At the r2SCAN level, tetragonal Fe2Ni3PdPt2 in No. 99 shows an a of 3.777 Å and a unit-cell edge length c of 7.198 Å.
At the r2SCAN level, a monoclinic CuPd4Sn(100) slab in No. 12 (9.0 Å film) shows an average nearest-neighbor distance of 2.669 Å, a height difference between the highest and lowest nuclei in the film of 6.951 Å and a shortest nearest-neighbor distance of 2.659 Å.
According to r2SCAN, a monoclinic Ag2Si4Y3(010) slab in No. 12 (6.3 Å film) has a specific surface energy of 1.31 J m⁻².
At the HSE06 level, a monoclinic O7Ti2V2(010) slab in No. 12 (8.6 Å film) shows a maximum site-projected spin moment of 1.663 μB.
According to HSE06, a substitutional O impurity at the F site (next to 1 Co and 2 Mg) in orthorhombic CoF4Mg in No. 65 (under +1% of biaxial strain in the (001) plane ({001} on the underlying tetragonal axes), 12.5% O) (remark: doubtful: the result may have an error that comes from the set-up or the analysis) has a maximum site-projected spin moment of 2.871 μB.
According to r2SCAN+rVV10, a neutral Sr antisite on the Li site in cubic Li3Nb4O12Sr in No. 204 (40-atom cell) has a density of electronic states g(E) within roughly 0.4 eV on either side of the Fermi level of 0.178 states/eV per atom.
At the LDA level, a tetragonal SbY2(101) slab in No. 129 (11.7 Å film) shows a density of electronic states g(E) within roughly 0.2 eV on either side of the Fermi level of 1.375 states/eV per atom.
At the PBEsol level, a substitutional Zr impurity at the Al site (site 2 of 2) in D022 Al3V (6.67% Zr) shows a density of electronic states g(E) within roughly 0.4 eV on either side of the Fermi level of 0.476 states/eV per atom.
According to PET-OMat-S+D3(BJ) (machine-learned potential), a neutral Te vacancy (site 1 of 3) in trigonal Al4Ga4Se5Te3 in No. 156 (48-atom cell, from the pure elements) has a defect formation enthalpy ΔH_f of 1.75 eV.
At the LDA level, the (110) surface of CaMgLa2 in P4mm (5.2 Å film) (remark: doubtful: it includes the strain energy of another functional's geometry) shows a specific surface energy of 0.73 J m⁻².
At the HSE06 level, a substitutional Ge impurity at the Si site in orthorhombic Hf4N2Si in No. 63 (1 in 4) shows a ΔE_sub of 0.20 eV.
At the rev-vdW-DF2 level, a substitutional Sn impurity at the As site (next to 4 Ga) in rhombohedral Al2As2Ga3N3 in No. 160 (25% Sn) shows a density of electronic states g(E) within roughly 0.4 eV on either side of the Fermi level of 0.184 states/eV per atom.
At the TASK level, a substitutional Ta impurity at the La site in m-LaNbO4 (1 in 4) shows a net spin magnetisation per cell of 2 μB and a maximum site-projected spin moment of 0.776 μB.
At the r2SCAN level, a substitutional Sn impurity at the In site in monoclinic As4Ba3In2 in No. 12 (1 in 6) shows an a of 14.87 Å, a unit-cell edge length b of 4.586 Å, a unit-cell edge length c of 10.28 Å, an average distance from the dopant site to its 4 nearest neighbors of 2.729 Å and a relative variation of the volume per atom of 0.658 %.
According to PET-OMat-S (machine-learned potential), tetragonal BCCoLa in No. 129 has a G_VRH of 51.20 GPa, an E_VRH of 135.1 GPa, a C11 of 199.8 GPa, a C12 of 102.2 GPa, a C13 of 80.20 GPa and a C33 of 196.2 GPa.
According to PBEsol, a neutral Te vacancy (site 2 of 8) in monoclinic CdHgTe8Zn6 in No. 8 (32-atom cell, from the pure elements) has a defect formation enthalpy ΔH_f of 2.94 eV.
According to WC, trigonal C4NbSiTi2 in No. 156 (remark: doubtful: it includes the strain energy of another functional's geometry) has a formation energy of -0.09 eV per atom.
According to PET-OMat-S (machine-learned potential), a neutral Sr-on-Ca antisite in SrCaAuSi3 in Fmmm (24-atom cell, from the pure elements) has a defect formation enthalpy ΔH_f of 0.01 eV.
At the rVV10 level, a neutral Mo antisite on the Se site (site 2 of 2) in trigonal MoS4Se2Te2W3 in No. 156 (36-atom cell) (remark: doubtful: the moment doesn't fit the electron count, so bands are partly filled on this k-mesh) shows a computed occupied-unoccupied gap of 0.000 eV.
At the LDA level, a CaAl2Si2-type As2BaMg2(11-20) slab (11.2 Å film) (remark: doubtful: it includes the strain energy of another functional's geometry) shows a specific surface energy of 0.89 J m⁻².
At the HSE06 level, a tetragonal Rh3TaTi2(110) slab in No. 123 (8.2 Å film) shows an E_vac − E_F of 4.20 eV.
At the r2SCAN+SOC level, a neutral Pd vacancy (next to 4 Sb) in tetragonal BaPPd2Sb in No. 139 (30-atom cell) shows a density of electronic states g(E) within roughly 0.4 eV on either side of the Fermi level of 0.406 states/eV per atom.
According to PBEsol+DMFT, a neutral O vacancy (site 2 of 2) in tetragonal MgMnO8Se2 in No. 119 (36-atom cell) has a largest local d moment surviving at long times in the paramagnet of 4.847 μB and a largest instantaneous d-shell moment m_inst of 4.863 μB.
According to r2SCAN, the (100) surface of Ti2ZnAl3 in Cmmm (7.7 Å film) has a density of electronic states g(E) within roughly 0.2 eV on either side of the Fermi level of 0.534 states/eV per atom.